Simulation summary

## Ti$_5$HfN$_6$ (titanium hafnium nitride) (space group #164)
r²SCAN+SOC results
density of electronic states g(E) within roughly 0.4 eV on either side of the Fermi level: 0.388 states/eV per atom

## WS$_2$O (space group #191)
DFT (r2SCAN) results
density of electronic states g(E) within roughly 0.4 eV on either side of the Fermi level: 0.344 states/eV per atom
highest phonon frequency at q = 0 for the cell used in the calculation: 536.9 cm-1

## intermetallic MoRh$_2$Cu (space group #139)
r²SCAN+SOC results
density of electronic states g(E) within roughly 0.4 eV on either side of the Fermi level: 0.570 states/eV per atom

## ordered AlSb$_{0.5}$As$_{0.5}$ (space group #123)
hybrid DFT (HSE06) results
density of electronic states g(E) within roughly 0.4 eV on either side of the Fermi level: 0.385 states/eV per atom
highest phonon frequency at q = 0 for the cell used in the calculation: 268.3 cm-1

## intermetallic Y$_2$PtAl (space group #38)
MS-PBEl results
density of electronic states g(E) within roughly 0.4 eV on either side of the Fermi level: 0.879 states/eV per atom

## Sb$_3$Al$_3$N$_2$As$_4$ (space group #156)
N12 results
density of electronic states g(E) within roughly 0.4 eV on either side of the Fermi level: 0.345 states/eV per atom

## rock-salt ScS
DFT (PBEsol) results
density of electronic states g(E) within roughly 0.4 eV on either side of the Fermi level: 0.500 states/eV per atom

## Mg4Mn4SnSi2Ge (space group I4mm)
DFT-LDA results
density of electronic states g(E) within roughly 0.4 eV on either side of the Fermi level: 0.604 states/eV per atom
DOS spin polarization near E$_F$: -8.73 %
largest local spin magnetic moment μ$_{spin}$: 1.684 Bohr magnetons

## HfSe (hafnium selenide) (space group #194)
LAK results
density of electronic states g(E) within roughly 0.4 eV on either side of the Fermi level: 0.287 states/eV per atom

## ordered Ba$_{0.5}$Sr$_{0.5}$LaPt$_4$ (space group #71), in the BaSrLa$_2$Au$_8$ lattice
DFT (r2SCAN) results
density of electronic states g(E) within roughly 0.4 eV on either side of the Fermi level: 0.541 states/eV per atom

## intermetallic Ag$_4$CuAu$_3$Bi$_4$ (space group #121)
MS-B86bl results
density of electronic states g(E) within roughly 0.4 eV on either side of the Fermi level: 0.311 states/eV per atom

## ordered Ba$_{0.5}$Sr$_{0.5}$In$_{0.25}$Ga$_{0.75}$Al (space group #107), sheared by +4.5% between the [110] and [001] axes
DFT (PBEsol) results
density of electronic states g(E) within roughly 0.4 eV on either side of the Fermi level: 0.366 states/eV per atom
energy difference ΔE with respect to the unstrained lattice: 4.156 meV per atom
shear stress: 1.099 GPa

## ordered Sc$_2$Hf$_{0.5}$Zr$_{0.5}$N$_2$ (space group #12)
hybrid DFT (HSE06) results
density of electronic states g(E) within roughly 0.4 eV on either side of the Fermi level: 0.371 states/eV per atom
modulus of rigidity (Hill average): 114.8 GPa
modulus of elasticity (Hill average): 280.7 GPa
highest phonon frequency at q = 0 for the cell used in the calculation: 540.4 cm-1
mixing energy relative to Sc$_2$ZrN$_2$ and Sc$_2$HfN$_2$ in the Immm structure: -1.413 meV per atom
Hill-averaged Poisson ratio: 0.223

## LaGe (space group P21/m)
DFT (r2SCAN) results
density of electronic states g(E) within roughly 0.4 eV on either side of the Fermi level: 0.743 states/eV per atom
highest phonon frequency at q = 0 for the cell used in the calculation: 170.1 cm-1

## ordered Mo$_{0.5}$W$_{0.5}$Pt$_4$ (space group #83)
OFR2 results
density of electronic states g(E) within roughly 0.4 eV on either side of the Fermi level: 0.856 states/eV per atom

## intermetallic Zr$_4$AgIn (space group #10)
DFT (r2SCAN) results
density of electronic states g(E) within roughly 0.4 eV on either side of the Fermi level: 0.850 states/eV per atom